Calculated properties

rev-vdW-DF2 gives a bilayer of GaSe-type GaInS2 (S-In-Ga-S from the bottom) on SnS2 in AbC CbbC stacking (sites labeled bottom to top, uppercase for anions and lowercase for cations, strained to the same lattice parameter) (remark: not checked against measurements) an energy relative to AbC AccA stacking of 74.90 meV per unit cell, a vertical distance between the nearest atomic planes of adjacent layers of 3.652 Å and an out-of-plane potential difference (top minus bottom, in vacuum) of 354.9 mV.
rev-vdW-DF2 predicts that a bilayer of GaSe-type GaInS2 (S-In-Ga-S from the bottom) on HfSe2 in AbC BaaB stacking (sites labeled bottom to top, uppercase for anions and lowercase for cations, strained to the same lattice parameter) (remark: not checked against measurements; sensitive to the choice of valence shells) has an energy relative to AbC AccA stacking of 13.02 meV per unit cell and a vertical distance between the nearest atomic planes of adjacent layers of 3.081 Å.